Simulation summary

When the reaction Mo(CO)6 → Mo(CO)5* + CO at a full inhibitor layer of 1,3-dimethylimidazol-2-ylidene (bound by IMe + H* → C5H9N2*; 0.7 per nm²) on amorphous SiO2 with 4.1 OH per nm² (1.45 nm² cell, gas at 10 Pa) is calculated with transition-state theory on HSE06-D3(BJ)//r2SCAN+rVV10 (remark: not checked against measurements; an unconfirmed saddle; one patch of a glass that a learned potential made; the slab has a lower form; with estimated vibrations), the Arrhenius activation energy E_a with the adsorbed state as initial state, T = 250 °C is 1.14 eV, the log10(k/s⁻¹) from the adsorbed state at 250 °C is 1.4, the decadic logarithm of the reverse reaction rate constant, k in s⁻¹, at 250 °C is 3.9 and the log10 of the reactive sticking coefficient at 250 °C is -9.7.